Task: estimate the r²SCAN ΔSCF on r²SCAN+rVV10 geometries result for a surface Ti atom (bonded to 5 N, and to S of the adsorbate; 0.1 Å below the adsorbate-free surface's top heavy atom) beside intact adsorbed H2S on bare TiN(100) surface (coverage 0.86 per nm²) (remark: its lab check passed, but had no case like this; its calibration, in a metal, may not carry over).
Answer: Ti 2p3/2 core-electron binding energy (CEBE) from E$_F$ on a scale anchored to one measured line 454.79 eV